First-principles data

* trigonal zinc cadmium mercury telluride Zn3Cd2HgTe6 in P3m1, No. 156: DFT-PBEsol lowest Γ-point phonon frequency excluding acoustic modes (imaginary reported as negative) 17.76 cm⁻¹
* rhombohedral Ge5Si3 in R3m, No. 160, +1.2% uniaxial strain along [11-20]: HSEsol lowest Γ-point phonon frequency excluding acoustic modes (imaginary reported as negative) 62.34 cm⁻¹
* tetragonal yttrium cobalt platinum boride Y2CoPtB in P4/mmm, No. 123, +3% biaxial strain in the (110) plane, other dimensions held: MACE-MPA-0 (machine-learned potential) elastic strain energy 24.33 meV atom⁻¹, mean in-plane normal stress in the tension-positive convention 6.503 GPa
* tetragonal palladium indium antimonide Pd5InSb in P4/mmm, No. 123: PET-OMat-S (machine-learned potential) volume 17.8 A^3/atom
* tetragonal Sc-Ru-Co compound Sc2RuCo in P4/mmm, No. 123: PET-OMAD-S (machine-learned potential) shear modulus (VRH average) 56.67 GPa, Hill Young's modulus EH 148.6 GPa, elastic constant C11 230.4 GPa, elastic constant C12 85.57 GPa, elastic constant C13 78.77 GPa, elastic constant C33 233.0 GPa
* TaNb3AsBi3 in Pmm2: DFT (LDA) density of states N(E) averaged over approximately EF ± 0.2 eV 0.290 states/eV per atom
* rhombohedral SbGaSSe2 in R3m, No. 160: r2SCAN+D3(BJ) volume 25.6 A^3/atom
* trigonal Ba2SeH2 in P-3m1, No. 164: DFT-PBEsol static dielectric constant κ 10.6
* trigonal LiNaGeF6 in P312, No. 149: DFT-PBEsol static dielectric constant κ 5.2
* rhombohedral lithium ruthenium fluoride LiRuF6 in R-3, No. 148: DFT-PBEsol formation energy from the elements -2.10 eV atom⁻¹
* hexagonal Li6AsSb in P-6m2, No. 187: TASK harmonic mean of the directional hole effective masses 0.479 m0
* ZrTa3Al2C2 in P3m1: PET-OMAD-S (machine-learned potential) volume 14.7 A^3/atom
* tetragonal zirconium copper hydride Zr2CuH2 in I4/mmm, No. 139: DFT-r2SCAN density of states N(E) averaged over approximately EF ± 0.2 eV 0.639 states/eV per atom, direction-averaged Drude plasma frequency 3.688 eV, ab-plane unscreened plasma frequency 3.735 eV, c-axis Drude plasma frequency 3.591 eV, (ρλ)_avg over directions 13.36 10⁻¹⁶ Ω m², ρ0λ within the basal plane 13.20 10⁻¹⁶ Ω m²
* cubic Na-Sr-Hg-Bi compound NaSrHgBi in F-43m, No. 216: RPA@r2SCAN formation energy from the elements -0.69 eV atom⁻¹
* orthorhombic Y-Zn-Cu compound YZn3Cu2 in Cmmm, No. 65: DFT-HSE06 formation energy from the elements -0.29 eV atom⁻¹
* cubic Mg-Ti-Cu-Zn compound MgTiCuZn in F-43m, No. 216, at 5 GPa: DFT-HSE06 density of states N(E) averaged over approximately EF ± 0.2 eV 0.403 states/eV per atom, mean carrier speed at the Fermi energy 5.641 10⁵ m/s
* cubic rubidium gold chloride Rb4AuCl3 in Pm-3m, No. 221: DFT-r2SCAN harmonic mean of the directional hole effective masses 1.096 m0
* orthorhombic Pb2GeSeTe2 in Imm2, No. 44: optB88-vdW (remark: doubtful: it includes the strain energy of another functional's geometry) formation energy from the elements -0.35 eV atom⁻¹
* LaTi2Ir3 in P4/mmm: HISS (remark: without LO-TO splitting) highest Γ-point phonon frequency 377 cm⁻¹
* trigonal calcium cadmium copper arsenide Ca3Cd2Cu2As4 in P-3m1, No. 164, -2.25% biaxial strain in the (11-20) plane: HISS volume 21.1 A^3/atom
* CaYPt2 in Amm2: DFT-r2SCAN volume 22.4 A^3/atom
* Ba2ZrMnO6 in Fm-3m: DFT-PBEsol (remark: not the ground state) volume 12.9 A^3/atom
* orthorhombic Mo-Ru compound MoRu in Pmma, No. 51: DFT-r2SCAN (remark: doubtful) mean carrier speed at the Fermi energy 3.669 10⁵ m/s
* Na6OS2 in P-3m1: DFT-PBEsol harmonic mean of the directional hole effective masses 0.773 m0, shear modulus (VRH average) 22.19 GPa, Hill Young's modulus EH 54.70 GPa, elastic constant C11 60.20 GPa, elastic constant C12 15.90 GPa